{"formula": "interstitial H near the interface of pseudomorphic Si0.75Ge0.25 on Si(001)", "case": "4.1 Å into the Si0.75Ge0.25 from interface 1, bonded to 1 Ge + 1 Si at charge +1, bonded to 1 Si at charge -1", "xc": "HSE06", "remark": "one site in one model; a metastable level; this method missed its lab check; includes rebonding", "position of the vertical -1 → 0 level above the top of the valence band of Si0.75Ge0.25 [eV]": 0.06, "reorganisation energy released in charge state 0 after vertical charge transition from -1 [eV]": 0.20, "configuration-coordinate difference ΔQ between the 0 and -1 charge states [amu^½ Å]": 6.3}
{"formula": "a Si dangling bond (backed by two Ge and one Si) near the interface of HfO2/SiO2 on Si0.75Ge0.25(001) strained to Si", "case": "0.6 Å into the Si0.75Ge0.25 from interface 4, the lower (001) face of Si0.75Ge0.25 against SiO2", "xc": "HSE06", "remark": "one site in one model; this method failed its lab check on Si and SiC", "position of the vertical 0 → -1 level above the top of the valence band of Si0.75Ge0.25 [eV]": 0.86, "reorganisation energy released in charge state -1 after vertical charge transition from 0 [eV]": 0.37, "position of the vertical -1 → 0 level above the top of the valence band of Si0.75Ge0.25 [eV]": 0.03, "reorganisation energy released in charge state 0 after vertical charge transition from -1 [eV]": 0.46, "configuration-coordinate difference ΔQ between the 0 and -1 charge states [amu^½ Å]": 3.3}
{"formula": "interstitial H near the interface of SiO2 on Si0.75Ge0.25(001) strained to Si", "case": "1.9 Å into the amorphous SiO2 from interface 2, bonded to 1 O at charge +1, bonded to 1 Si at charge -1", "xc": "HSE06", "remark": "one site in one model; a metastable level; a lower state of another sort isn't counted; the H stays a proton, with its electrons on the stack's own atoms; this method missed its lab check; includes rebonding", "position of the vertical 0 → +1 level above the top of the valence band of Si0.75Ge0.25 [eV]": -0.02, "reorganisation energy released in charge state +1 after vertical charge transition from 0 [eV]": 0.76, "configuration-coordinate difference ΔQ between the +1 and 0 charge states [amu^½ Å]": 5.8}